Computed values

compound; space group; functional; volume [Å³ per atom]
Sc3Hf2ZrFeTe2; Amm2; MACE-MPA-0 (machine-learned potential); 21.4